Q: What does DFT (PBEsol) give for Li2GaPTe [No. 123]?
A: The computed band gap is 0.00 eV.

Task: estimate the DFT (PBE) result for Ti3Mo3Al2C4 [No. 156].
Answer: bulk modulus 199 GPa

Q: What does DFT (PBEsol) give for the Mn(Li) defect in LiHS [No. 26] (doped with 25% manganese)?
A: The lattice constant a is 6.043 Å, the lattice constant b is 3.754 Å, the lattice constant c is 7.607 Å, the mean distance from the doped site to its 4 nearest neighbours is 2.381 Å and the change in volume per atom is -5.652 %.

Task: estimate the DFT (LDA) result for the neutral V(Ti) defect (next to 6 S) in TiSSe [No. 164] (simulation box of 24 atoms).
Answer: density of states within about 0.4 eV of the Fermi level 0.467 states/eV per atom

Q: What does PW91 give for LaYRe4Si2C2 [No. 38]?
A: The density of states within about 0.4 eV of the Fermi level is 0.527 states/eV per atom.

Task: estimate the DFT (r2SCAN) result for the (11-20) facet of CoNiCu [No. 156] (film thickness 6.2 Å).
Answer: magnetic moment 0.88 μB per atom

Task: estimate the DFT (PBE) result for the (100) surface of DyCoSi [Pnma] (3.5 Å film).
Answer: density of states within about 0.2 eV of the Fermi level 2.378 states/eV per atom, spin polarisation near the Fermi level -89.25 % and largest spin moment on one atom 4.511 μB

Q: What does PET-OMat-S+D3(BJ) (machine-learned potential) give for a neutral C vacancy (site 1 of 3) in 6H-SiC [P63mc] (48-atom cell, Si-rich)?
A: The formation energy is 3.09 eV.

Q: What does LDA+U give for Sc2InCu3O6 [No. 12]?
A: The volume is 12.6 Å³ per atom.

Task: estimate the DFT (PBEsol) result for the neutral V(F) defect (site 2 of 2) in KFeF3 [No. 140] (simulation box of 30 atoms).
Answer: density of states within about 0.4 eV of the Fermi level 0.651 states/eV per atom, spin polarisation near the Fermi level -99.80 %, net spin moment of the cell 23 μB and largest spin moment on one atom 3.345 μB

Q: What does DFT (PBE) give for the neutral Te(Se) defect in a sheet of HfSeTe (with +4.8% equibiaxial in-plane strain applied to a 36-atom cell)?
A: The height between the outermost atoms is 3.493 Å, the mean outward shift of the defect site's first shell of neighbours is 0.046 Å and the largest shift of a host atom is 0.066 Å.

Task: estimate the rSCAN result for rock salt MgS.
Answer: computed band gap 3.45 eV